Computed values

Task: estimate the DFT (r2SCAN) result for a Hg dopant on a Ga site (HgGa) in gallium arsenide (defect charge of -1).
Answer: Bader charge of As (mean over 4 atoms 2.6 Å from the defect's centre) -0.57 e and Bader charge of Ga (mean over 12 atoms 4.0 Å from the defect's centre) 0.67 e